Calculated properties

## hexagonal FeGe, spins alternating (0001) planes
r2SCAN meta-GGA results
net magnetic moment: 0.00 μB/atom
measured: FeGe (B20, P213): saturation moment per atom 0.5 μB (bulk, field-saturated helimagnet)

## GeBi₂Te₄, two-dimensional crystal, -1% uniaxial strain along a shortest lattice vector
PW91 results
remark: doubtful
hole mass (harmonic mean over directions): 0.399 m_e

## LaLuO₃ (P3m1), -0.75% biaxial strain in the (0001) plane
MACE-MPA-0 (machine-learned potential) results
energy relative to the unstrained cell: 1.282 meV/atom
mean in-plane stress, positive in tension: -1.893 GPa

## Mn₆InGaC₂ (Fm3̄m), spins alternating (111) planes
GGA-PBEsol results
calculated band gap: 0.00 eV

## Ca2GeO4 (Pbam)
r2SCAN meta-GGA results
density: 4.327 g/cm³
mean distance to the nearest neighbour: 2.031 Å
lattice constant a: 5.692 Å
lattice constant b: 9.336 Å
lattice constant c: 3.131 Å
mean distance from the Ge site to its 6 nearest neighbours: 1.971 Å
measured: Ca2GeO4 (γ, olivine type, Pnma): density 3.53 g/cm³

## NbZrN2 (P3m1), +0.75% shear strain between [0001] and [1-100]
GGA-PBEsol results
calculated band gap: 0.00 eV

## Ba₃P (P6₃/mcm)
MACE-MPA-0 (machine-learned potential) results
volume: 55.9 Å³/atom

## WSeTe, two-dimensional crystal
r2SCAN meta-GGA results
remark: doubtful
ionization energy: 4.73 eV

## FeCo2Ni4Ag (Pmm2)
GGA-PBEsol results
formation energy: 0.12 eV/atom

## cubic SrSnO₃ (Pm3̄m)
GGA-PBEsol results
shear modulus (Hill average): 93.99 GPa
Young's modulus (Hill average): 235.0 GPa
elastic constant C11: 306.7 GPa
elastic constant C12: 81.81 GPa
elastic constant C44: 83.36 GPa

## Ga₂SeS (P2₁/m)
PBE+D3(BJ) results
calculated smallest direct gap: 1.451 eV

## LiAgTa₂O₆ (R32)
PW91 results
calculated smallest direct gap: 2.049 eV

## S₂MoO₉ (Cmmm)
PET-OMat-S (machine-learned potential) results
volume: 11.7 Å³/atom

## wurtzite GaN (P6₃mc), +2.4% uniaxial strain along [1-100], other dimensions held
optB88-vdW results
energy relative to the unstrained cell: 6.116 meV/atom
uniaxial stress, positive in tension: 6.941 GPa

## AlGaSb₂ (P3m1)
SCAN results
volume: 29.0 Å³/atom

## Hg₅S₄Te (I4̄m2), +3% biaxial strain in the (100) plane
DFT-LDA results
volume: 27.2 Å³/atom

## MgCd3S2Se2 (Amm2), -2.4% biaxial strain in the (010) plane
GGA-PBEsol results
longest distance from Se to its first shell of neighbours: 2.601 Å
strain normal to the (010) plane: 2.558 %

## InOF (Fddd), +6.75% shear strain between [100] and [010]
GGA-PBEsol results
remark: without LO-TO splitting
highest zone-center phonon frequency: 616 cm-1

## Ni₃Cu₄ (C2/m), +1.5% uniaxial strain along [010]
GGA-PBEsol results
net magnetic moment: 0.02 μB/atom

## Mg3ZnTe4 (Cmmm)
r2SCAN meta-GGA results
lattice constant a: 8.463 Å
lattice constant b: 11.67 Å
lattice constant c: 4.208 Å
density: 5.186 g/cm³
mean distance to the nearest neighbour: 2.827 Å
shortest distance from Te to its first shell of neighbours: 2.683 Å

## Tl₃NbSe₄ (I4̄3m)
GGA-PBE results
remark: without LO-TO splitting
highest zone-center phonon frequency: 303 cm-1

## wurtzite SiGe (P63mc), +2% uniaxial strain along [1-100]
PET-MAD-S 1.6 (machine-learned potential) results
volume: 21.6 Å³/atom

## MoCoNiSi₆ (I4mm)
GGA-PBE results
lattice constant a: 3.642 Å
lattice constant c: 18.95 Å
density: 5.050 g/cm³
mean distance to the nearest neighbour: 2.341 Å
shortest distance from Mo to its first shell of neighbours: 2.587 Å
longest distance from Mo to its first shell of neighbours: 2.631 Å

## YRh₃C (Pm3̄m), +3% uniaxial strain along [111], other dimensions held
PET-OMAD-S (machine-learned potential) results
lowest optical phonon at the zone centre (negative if imaginary): 119.3 cm⁻¹

## Ti₂Si₃C₅ (P3m1), +1.6% uniaxial strain along [1-100]
GGA-PBEsol results
calculated smallest direct gap: 1.107 eV

## Ti₂PbC (P6₃/mmc), +1.5% biaxial strain in the (0001) plane, other dimensions held
GGA-PBE results
calculated band gap: 0.00 eV

## BiTaO₄ (I4₁/amd)
PBEsol0 results
calculated band gap: 4.60 eV
measured: BiTaO4 (phase not stated): band gap 2.7 eV

## AgBr (F-43m)
PBE0 results
calculated smallest direct gap: 2.655 eV
measured: AgBr (phase not stated): smallest direct gap 4.44 eV (4.2 K, exciton peak plus binding energy, optical absorption)

## ZrTiN (Pmn2₁)
DFT-LDA results
remark: doubtful: it includes the strain energy of another functional's geometry
formation energy: -1.68 eV/atom

## Hf₂ZrSe₆ (Immm)
GGA-PBEsol results
density: 7.580 g/cm³
mean distance to the nearest neighbour: 2.738 Å
lattice constant a: 4.902 Å
lattice constant b: 6.593 Å
lattice constant c: 12.50 Å
mean distance from the Se site to its 4 nearest neighbours: 2.812 Å

## NaLiNb₂O₆ (R3), +1.2% biaxial strain in the (0001) plane
GGA-PBEsol results
remark: doubtful
mean electron effective mass: 1.37 m_e

## YScSi₂O₇ (C2), +3.6% biaxial strain in the (001) plane
r2SCAN meta-GGA results
calculated band gap: 4.94 eV